DFT results

* InGaZnO4 in a low-density amorphous state at 5.53 g/cm³, O atom (bonded to 2 Ga and 1 Zn; 3.26 Å from the defect) at interstitial H (charge -1; as H on metal; nearest metals Ga at 1.5 Å, Ga at 2.7 Å, Ga at 2.8 Å, Ga at 3.2 Å and Zn at 3.3 Å): r2SCAN (remark: such values missed their lab check; a learned potential made the glass; usually not the lowest form at this charge; includes a lasting rearrangement of the glass) NQCC C_Q for ¹⁷O 5.94 MHz, EFG asymmetry parameter η 0.37
* a-Ga-Zn-O (cation ratio Ga:Zn = 1:2), O atom (bonded to 1 Ga and 3 Zn; 3.42 Å from the defect) at an O vacancy with one H 4.0 Å away (charge -1; as H on metal; the missing O was bonded to 1 Ga and 2 Zn; the metals nearest to the vacant site are Zn at 1.4 Å, Zn at 1.7 Å, Ga at 2.1 Å, Ga at 3.1 Å and Zn at 3.2 Å): r2SCAN (remark: such values missed their lab check; a learned potential made the glass; metals trap two of the electrons, and in HSE06 such forms are almost never as stable as charge +1) NQCC C_Q for ¹⁷O -3.81 MHz, EFG asymmetry parameter η 0.48
* amorphous 2:3:1 indium-gallium-zinc oxide, O atom (bonded to 1 In and 2 Ga; to 2 In and 1 Ga without the defect; 3.57 Å from the defect) at an O vacancy (charge +2; the missing O was bonded to 1 In and 2 Ga; nearest metals In at 1.9 Å, Ga at 2.5 Å, Ga at 2.6 Å, Ga at 3.0 Å and Ga at 3.3 Å): LAK on r²SCAN geometries (remark: such values missed their lab check; a learned potential made the glass) NQCC C_Q for ¹⁷O 5.58 MHz
* a-Ga-Zn-O (cation ratio Ga:Zn = 1:1), O atom (bonded to 2 Ga and 1 Zn at 1.83 to 2.06 Å), melt-quench model no. 6, without defects: r2SCAN (remark: such values missed their lab check; a learned potential made the glass) NQCC C_Q for ¹⁷O 5.25 MHz, EFG asymmetry parameter η 0.53
* amorphous In-Zn oxide (In:Zn = 1:1), O atom (bonded to 3 In and 2 Zn; 2.92 Å from the defect) at interstitial H (charge -1; as a hydroxyl; nearest metals Zn at 2.3 Å, Zn at 2.5 Å, In at 2.8 Å, Zn at 3.3 Å and In at 3.3 Å): LAK on r²SCAN geometries (remark: such values missed their lab check; a learned potential made the glass; it may ionize in a larger cell; metals trap two of the electrons, and in HSE06 such forms are almost never as stable as charge +1) NQCC C_Q for ¹⁷O 0.88 MHz
* a-In-Ga-O (cation ratio In:Ga = 1:2), O atom (bonded to 1 In and 2 Ga; to 1 In and 3 Ga without the defect; 3.20 Å from the defect) at an O vacancy (charge +2; the missing O was bonded to 2 In and 1 Ga; nearest metals In at 2.1 Å, Ga at 2.2 Å, In at 2.5 Å, In at 2.9 Å and In at 3.1 Å): HSE06 on r²SCAN geometries (remark: such values missed their lab check; a learned potential made the glass; includes a lasting rearrangement of the glass; the sign means little, as η is near 1) NQCC C_Q for ¹⁷O 3.96 MHz
* amorphous 1:3:6 indium-gallium-zinc oxide, O atom (bonded to 1 Ga and 2 Zn; 2.74 Å from the defect) at interstitial H (charge +1; as a hydroxyl; nearest metals Zn at 2.3 Å, Ga at 2.5 Å, Ga at 2.6 Å, Zn at 2.7 Å and Ga at 3.1 Å): HSE06 on r²SCAN geometries (remark: such values missed their lab check; a learned potential made the glass) NQCC C_Q for ¹⁷O 5.23 MHz
* amorphous In-Ga-Zn oxide (In:Ga:Zn = 1:4:1), O atom (bonded to 3 Ga; 2.86 Å from the defect) at an O vacancy holding one H (charge +1; as H on metal; the missing O was bonded to 2 Ga and 1 Zn; nearest metals Zn at 1.6 Å, Ga at 1.7 Å, Ga at 3.1 Å, Ga at 3.1 Å and Ga at 3.3 Å): r2SCAN (remark: such values missed their lab check; a learned potential made the glass) NQCC C_Q for ¹⁷O 4.71 MHz, EFG asymmetry parameter η 0.43
* amorphous In-Ga-Zn oxide (In:Ga:Zn = 3:1:1), O atom (bonded to 2 In and 2 Zn; 3.86 Å from the defect) at interstitial H (charge -1; as H on metal; nearest metals Zn at 1.9 Å, In at 1.9 Å, In at 2.1 Å, In at 3.1 Å and In at 3.2 Å): r2SCAN (remark: such values missed their lab check; a learned potential made the glass; usually not the lowest form at this charge; includes a lasting rearrangement of the glass) NQCC C_Q for ¹⁷O 1.51 MHz, EFG asymmetry parameter η 0.61
* amorphous In-Ga oxide (In:Ga = 3:1), O atom (bonded to 1 In and 2 Ga; 3.21 Å from the defect) at an O vacancy (charge 0; the missing O was bonded to 2 In and 2 Ga; nearest metals Ga at 1.7 Å, In at 2.3 Å, Ga at 2.4 Å, In at 2.5 Å and Ga at 3.5 Å): HSE06 on r²SCAN geometries (remark: such values missed their lab check; a learned potential made the glass; the structure isn't a minimum in HSE06; it may ionize in a larger cell) NQCC C_Q for ¹⁷O 3.87 MHz
* amorphous 10:1:1 indium-gallium-zinc oxide, O atom (bonded to 3 In; 2.60 Å from the defect) at interstitial H (charge +1; as a hydroxyl; nearest metals In at 2.7 Å, In at 2.7 Å, In at 2.7 Å, In at 3.2 Å and In at 3.2 Å): HSE06 on r²SCAN geometries (remark: such values missed their lab check; a learned potential made the glass; the structure isn't a minimum in HSE06; the sign means little, as η is near 1) NQCC C_Q for ¹⁷O 4.48 MHz
* amorphous In-Zn oxide (In:Zn = 1:2), O atom (bonded to 2 In and 2 Zn; 3.81 Å from the defect) at an O vacancy with one H 2.9 Å away (charge -1; as H on metal; the missing O was bonded to 1 In and 3 Zn; the metals nearest to the vacant site are Zn at 1.5 Å, Zn at 1.6 Å, Zn at 1.9 Å, In at 2.7 Å and In at 2.9 Å): LAK on r²SCAN geometries (remark: such values missed their lab check; a learned potential made the glass; metals trap two of the electrons, and in HSE06 such forms are almost never as stable as charge +1) NQCC C_Q for ¹⁷O -2.41 MHz
* amorphous In-Ga oxide (In:Ga = 2:1), O atom (bonded to 2 In and 1 Ga; to 3 In and 1 Ga without the defect; 2.95 Å from the defect) at an O vacancy (charge +2; the missing O was bonded to 1 In and 2 Ga; nearest metals Ga at 2.6 Å, In at 2.7 Å, In at 2.9 Å, Ga at 2.9 Å and Ga at 3.5 Å): r2SCAN (remark: such values missed their lab check; a learned potential made the glass; includes a lasting rearrangement of the glass) NQCC C_Q for ¹⁷O 5.10 MHz, EFG asymmetry parameter η 0.81
* a-In-Zn-O (cation ratio In:Zn = 2:1), O atom (bonded to 4 In; 2.83 Å from the defect) at interstitial H (charge +1; as a hydroxyl; nearest metals Zn at 2.4 Å, In at 2.6 Å, In at 2.8 Å, In at 2.8 Å and In at 3.4 Å): r2SCAN (remark: such values missed their lab check; a learned potential made the glass; includes a lasting rearrangement of the glass) NQCC C_Q for ¹⁷O 2.12 MHz, EFG asymmetry parameter η 0.40
* amorphous 1:2:1 indium-gallium-zinc oxide, O atom (bonded to 1 In, 2 Ga and 1 Zn; 2.91 Å from the defect) at an O vacancy holding one H (charge -1; as H on metal; the missing O was bonded to 1 In and 2 Ga; nearest metals Ga at 1.9 Å, In at 2.0 Å, Ga at 2.5 Å, Zn at 2.7 Å and In at 3.1 Å): HSE06 on r²SCAN geometries (remark: such values missed their lab check; a learned potential made the glass; metals trap two of the electrons, and in HSE06 such forms are almost never as stable as charge +1; includes a lasting rearrangement of the glass) NQCC C_Q for ¹⁷O -2.38 MHz
* amorphous 3:2:1 indium-gallium-zinc oxide, O atom (bonded to 2 In and 1 Ga at 1.86 to 2.13 Å), melt-quench model no. 7, without defects: r2SCAN (remark: such values missed their lab check; a learned potential made the glass) NQCC C_Q for ¹⁷O 5.59 MHz, EFG asymmetry parameter η 0.33